Computed values

wurtzite AlN in P63mc, Gd on Al's site, neutral, averaged over directions; PBEsol (partly with r2SCAN force constants) + T-matrix and Boltzmann transport (remark: the same calculation in r2SCAN missed its lab check); critical defect concentration for a 10% drop in κ_L at 300 K 1.5e+18 cm⁻³; critical defect concentration for a 50% drop in κ_L at 300 K 3.8e+19 cm⁻³
indium interstitial in amorphous TaN, relaxed from the largest voids, mean over sites; PBEsol on r2SCAN geometries (remark: the same calculation in r2SCAN missed its lab check; a learned potential made the glass; single hops understate the barrier to diffusion); single-hop diffusion barrier, easiest hop 3.64 eV; solution energy at the transition state of the lowest-barrier hop (bulk In reference) 5.14 eV
Si–Si bond scission by OH⁻ in water for the silicon model cluster SiH2F–SiH3, 3 further explicit waters, etchant at 1 mol/L, associative path; B3LYP-D4/C-PCM (remark: this method missed its lab check; rough, as its top isn't a saddle); Gibbs free energy rise ΔG (25 °C, between the two barrier-defining points of ωB97M-V) 40.0 kJ/mol
reaction MoCl4(g) + 3/2 Si2H6(g) → MoSi2(s) + SiCl4(g) + 9/2 H2(g); ωB97M(2) with measured sublimation enthalpies and rev-vdW-DF2's formation energy of the solid (remark: the same calculation in ωB97M-V missed its lab check); reaction enthalpy at 298 K -5.59 eV